Q: What does PBE0-D3(BJ) give for gaseous GaH3(NH3)?
A: The Ga-L bond length (L bound through H) is 1.566 Å, the Ga-L bond length (L bound through N) is 2.151 Å, the intrinsic atomic orbital charge on the central Ga is 0.30 e and the Bader partial charge on the Ga centre is 1.20 e.

Task: estimate the transition-state theory on optB88-vdW//r²SCAN+rVV10 result for the reaction O-H* + Ru(chd)(CO)3 → O-Ru(CO)3(chd·H)* (Ru(chd)(CO)3 = tricarbonyl(1,3-cyclohexadiene)ruthenium) on amorphous HfO2 film surface with an areal OH density of 6.7/nm² (1.19 nm² slab cell, gas phase at 10 Pa) (remark: r2SCAN+rVV10 missed its lab check on sticking probabilities; a lower path may exist; includes a surface proton's move; one patch of a glass that a learned potential made; the product can fall back, so it assumes a further step that takes 1 s; with estimated vibrations).
Answer: common logarithm of the net per-site reaction rate in s⁻¹ at 150 °C, competition from other reactions ignored -20.0, common logarithm of the net per-site reaction rate in s⁻¹ at 250 °C, competition from other reactions ignored -18.9, common logarithm of the net per-site reaction rate in s⁻¹ at 350 °C, competition from other reactions ignored -18.2 and common logarithm of the net per-site reaction rate in s⁻¹ at 450 °C, competition from other reactions ignored -17.6

Q: What does rev-vdW-DF2//r²SCAN+rVV10 give for the reaction 1/2 F2(g) → F(surface) on initially bare Si0.5Ge0.5(100), with buckled dimers (p(2×2)), after adsorbing 16.3 F per nm² (A = 1.23 nm² per surface cell) (remark: r2SCAN+rVV10 missed its lab check on metals; a rebuilt layer, which a real surface needn't reach; one random arrangement of the alloy)?
A: The coverage-averaged reaction energy, 0 → this coverage is -4.10 eV and the mean energy of reaction for raising the coverage from 13.1 per nm² to this value is -3.93 eV.

Q: What does PBE0-D3(BJ)//ωB97X-D3(BJ) give for RhO⁻ formation by electron attachment to gas-phase RhO2 with loss of a neutral oxygen atom (remark: not checked against measurements)?
A: The thermochemical reaction threshold ΔE(0 K) is 2.61 eV.

Task: estimate the r2SCAN result for an In atom (neighbours O at 2.05, 2.06, 2.18, 2.18 and 2.21 Å; nearest metal In at 2.98 Å; 5.21 Å from the defect) at an O vacancy (charge +1; the missing O was bonded to 2 In and 2 Zn; nearest metals Zn at 1.7 Å, In at 2.1 Å, In at 2.2 Å, Zn at 2.9 Å and Zn at 3.4 Å) in amorphous In-Ga-Zn oxide (In:Ga:Zn = 5:1:3) (remark: not checked against measurements; a learned potential made the glass; the structure isn't a minimum in HSE06; it may ionize in a larger cell; this method's Ga and In couplings were 30 to 70% too small in two measured radicals; the isotropic part lacks core polarization; this form is never the stable one in HSE06).
Answer: Fermi contact term for ¹¹⁵In 118 MHz, smallest-magnitude principal value of the ¹¹⁵In hyperfine tensor 114 MHz, ¹¹⁵In A-tensor principal value (middle by absolute value) 115 MHz and principal hyperfine parameter Aii of ¹¹⁵In (largest in magnitude) 125 MHz

Q: What does LDA give for the wurtzite polymorph of ZnO missing 4.17% of its lattice oxygen with the resulting vacancies uncompensated (σ = 0, Zn48O46 supercell, monodomain) (remark: not checked against measurements)?
A: The 33 component of the piezoelectric stress tensor e is 1.25 C/m2, the 31 component of the piezoelectric stress tensor e is -0.59 C/m2, the 15 component of the piezoelectric stress tensor e is -0.46 C/m2 and the e31,f is -1.22 C/m2.

Q: What does r²SCAN with HSE06 band edges give for P on O's site in MgO [Fm-3m] (remark: a further charge may be stable; this method missed its lab check)?
A: The q_max (stable charge states) is 5 e and the lowest stable defect charge state is -1 e.

Task: estimate the transition-state theory on r²SCAN+rVV10 result for the reaction N-H* + MoCl5 → N-MoCl4* + HCl on SiO2(101) (α-cristobalite, NH2 coverage 4.9 nm⁻²) (1.63 nm² slab cell, gas phase at 10 Pa) (remark: this method missed its lab check on sticking probabilities; the adsorbed by-product has given its proton to another atom; the slab has a lower form; the surface is metastable, as it has a lower form).
Answer: lg(k_rev/s⁻¹), T = 250 °C 10.3

Q: What does PBE0-D3(BJ)//ωB97X-D3(BJ) give for the reactant complex of the gas-phase ligand exchange Al(CH3)2Cl + AlI3 → Al(CH3)ClI + Al(CH3)I2 (singlet) (remark: not checked against measurements)?
A: The H − H(separated reactants) at 298 K is -124.9 kJ/mol.

Task: estimate the PBEsol result for Ta segregated to the coincidence interface between Mo(110) and TiN(001) (A = 0.84 nm² per solute, coincidence lattice of 12:10 surface meshes, azimuthal rotation 26.2°, TiN strained by -1.9% and -4.1%) (remark: the same calculation in r2SCAN missed its lab check; an idealized interface, with no sites tried inside the TiN; the fracture surfaces are metastable).
Answer: change in ideal work of separation per segregant atom, Rice-Wang thermodynamic model, segregant on the TiN fracture surface (negative if embrittling) 5.31 eV

Task: estimate the optB88-vdW//rev-vdW-DF2 result for *Nb(CH3)Cl2 → *NbCl2 + *CH3 on the Si-terminated (10-12) facet of NbSi2 (remark: this method puts whole depositions too far uphill; the surface itself rearranges).
Answer: reaction energy with each species adsorbed separately -0.44 eV

Q: What does PBE0-D3(BJ)//ωB97X-D3(BJ) give for the splitting of a free FeF(CO)3 molecule into neutral Fe(CO)3 and F fragments (remark: not checked against measurements; a ground state's spin is unsure)?
A: The BDE at 0 K is 4.34 eV.

Q: What does HSE06-D3(BJ) on r²SCAN+rVV10 geometries give for a 5-layer stack of MoS2 in AbA BcB CbC BcB CaC stacking (stacking sequence read from the bottom up, capital letters denote anions) (remark: not checked against measurements)?
A: The dipole potential step (upper vacuum relative to lower vacuum) is -102.0 mV and the OOP 2D polarization (positive when pointing up) is -0.903 pC/m.

Q: What does rev-vdW-DF2 give for CN-covered Si-terminated ZrSi2(021) (c < a < b setting) (lateral cell area: 0.92 nm²) (remark: the surface itself rearranges; may be far too high, as forms that rebuild the surface were set aside)?
A: The electron work function at a surface coverage of 15.3 nm⁻² is 7.08 eV and the average Bader charge per adsorbate at a coverage of 15.3 nm⁻² is -1.82 e.

Task: estimate the LDA on r²SCAN+rVV10 geometries result for a free-standing (10-10) film of 4 cation layers cut from hexagonal (P-3m1) La2O3 (indexing cell: 3.9 × 3.9 × 6.1 Å, adsorbates: none) (remark: not checked against measurements; it may have no barrier to the lower form; only metastable).
Answer: γ_surf (mean of both faces) 1.6 J/m2, energy relative to the bulk hexagonal (P-3m1) phase 592.1 meV per cation and magnitude of the vacuum-level step across the film 0.03 eV

Q: What does LAK give for theta-dinickel silicide (r²SCAN geometry) (remark: the lattice has imaginary phonons at 295 K in one or more functionals)?
A: The ballistic-limit conductance per cross-sectional area, current crossing the (0001) plane is 0.860 ×10¹⁵ S/m², the ballistic-limit conductance per cross-sectional area, current crossing the (10-10) plane is 0.954 ×10¹⁵ S/m², the ballistic-limit conductance per cross-sectional area, current crossing the (11-20) plane is 0.936 ×10¹⁵ S/m² and the ballistic-limit conductance per cross-sectional area, current crossing the (10-11) plane is 0.919 ×10¹⁵ S/m².